## Al₆Co₄NbTa (space group I4/mmm, No. 139)
OFR2 results
heat of formation: -0.50 eV atom⁻¹

## Cu₃SrBa₂O₆ (space group C2/m, No. 12)
LDA results
remark: doubtful: it includes the strain energy of another functional's geometry
mixing energy relative to SrCuO₂ and BaCuO₂ in the P4/mmm structure: 10.72 meV/atom

## Mo₃Ta₂ (space group Fmmm, No. 69)
TM results
V/N: 16.4 Å^3/atom

## PbBaFr₂F₆ (space group R3, No. 146)
PBEsol results
electron effective mass: 0.80 m_e

## RhIr₂Fe (space group I4̄m2, No. 119), under 6 GPa pressure
PBEsol results
average DOS within approximately ±0.2 eV of the Fermi level: 1.074 states/eV per atom
average v_F: 3.720 10⁵ m/s
DOS spin polarization near E_F: 0.91 %
highest spin moment of any atom: 2.368 μ_B

## YZrF6 (space group Fm-3m), +1% uniaxial strain along [110]
OFR2 results
calculated band gap: 0.00 eV

## Mn₂La₂O₃S₂ (space group I4/mmm, No. 139)
PBEsol+DMFT results
remark: not the ground state
maximum long-time d-shell magnetic moment in the paramagnetic phase: 4.776 μ_B
maximum equal-time d-shell moment: 4.800 μ_B

## Mg₃RbKGeP₄ (space group P2, No. 3), under uniaxial strain of +2.4% in the [001] direction
r2SCAN results
V/N: 25.6 Å^3/atom

## GaInF₆ (space group R3̄, No. 148)
PET-OMAD-S (machine-learned potential) results
Voigt–Reuss–Hill shear modulus: 28.38 GPa
Young's modulus E in the Hill approximation: 61.37 GPa
frequency of the highest optical mode at Γ in the computed cell: 608.7 cm^-1
mixing energy relative to GaF₃ and InF₃ in the R3̄c structure: -4.957 meV/atom
polycrystalline Poisson's ratio ν (Hill average): 0.081
polycrystalline longitudinal sound velocity: 3.667 km s⁻¹

## Ru₅Mo₃ (space group P6̄m2, No. 187)
HSE06 results
remark: doubtful: it includes the strain energy of another functional's geometry
heat of formation: 0.10 eV atom⁻¹

## PbMg3SeTe3 (space group Pmm2)
LDA results
heat of formation: -0.67 eV atom⁻¹

## CuIr₂Ba (space group R3m, No. 160)
PBEsol results
remark: without LO-TO splitting
maximum zone-center phonon frequency (no LO-TO splitting): 225 cm^-1

## AlTlS₂ (space group I4/mcm, No. 140)
HSE06 results
V/N: 25.2 Å^3/atom

## HfAl₂N₂ (space group R3̄m, No. 166)
LDA results
average DOS within approximately ±0.2 eV of the Fermi level: 0.298 states/eV per atom

## Rb3SO4F (space group P-43m)
PBEsol results
bulk modulus K: 30 GPa

## CuSnAsSe (space group R3m)
SevenNet-l3i5 (machine-learned potential) results
lowest q = 0 optical phonon frequency ν_opt (minus sign if imaginary): 38.43 cm^-1